Calculations on EuSe<sub>2</sub>Sr in I4<sub>1</sub>/amd with the free ion's multiplets yield a 300 K effective moment of the f-block ion in the free-ion limit of 7.9 μ_B. With the free ion's multiplets, we obtain for BrOYb in P4/nmm a 300 K effective moment of the f-block ion in the free-ion limit of 4.5 μ_B. With the free ion's multiplets, we obtain for Ag<sub>2</sub>Na<sub>3</sub>Te<sub>10</sub>Tm<sub>5</sub> in C2/m a 300 K effective moment of the f-block ion in the free-ion limit of 7.6 μ_B. With the free ion's multiplets, we obtain for BiTeU in I4/mmm a 300 K effective moment of the f-block ion in the free-ion limit of 3.8 μ_B. With the free ion's multiplets, we obtain for EuHCl in P4/nmm a 300 K effective moment of the f-block ion in the free-ion limit of 7.9 μ_B. With the free ion's multiplets, we obtain for EuSe<sub>2</sub> in I4/mcm a 300 K effective moment of the f-block ion in the free-ion limit of 7.9 μ_B. Calculations on cubic DyRh4In3 in Im-3m with the free ion's multiplets yield a 300 K effective moment of the f-block ion in the free-ion limit of 10.6 μ_B. Calculations on BEuNaO<sub>3</sub> in C2/m with the free ion's multiplets yield a 300 K effective moment of the f-block ion in the free-ion limit of 7.9 μ_B. Calculations on LaEuO2I2 in P4mm with the free ion's multiplets yield a 300 K effective moment of the f-block ion in the free-ion limit of 3.1 μ_B.